At the LAK on r2SCAN geometries level, Zn-site-doped InGaZnO<sub>4</sub> (R3m, Nb/(Nb + Zn) = 6.25 at.%, N_Nb = 7.7×10²⁰ cm⁻³) (gallium and zinc occupying different crystal layers, neutral dopant superlattice, r2SCAN cell parameters of the undoped host, SOC excluded) (remark: not checked against measurements; dopant states pin the Fermi level, so the carrier count is an estimate) shows a Fermi level above the conduction band edge (undoped host with as many electrons in rigid bands) of 1.155 eV and a density of states at the Fermi level (undoped host with as many electrons in rigid bands) of 1.8e+21 per eV per cm³.

At the TASK on r2SCAN geometries level, InAs (F-43m) with Ge on 1.56% of the In sites (2.8×10²⁰ cm⁻³) (periodic array of neutral dopants, at the undoped r2SCAN+rVV10 lattice, no spin-orbit coupling) (remark: not checked against measurements; the sampled k-points may miss some valleys) shows a Fermi level above the conduction band edge (undoped host with as many electrons in jellium) of 1.133 eV.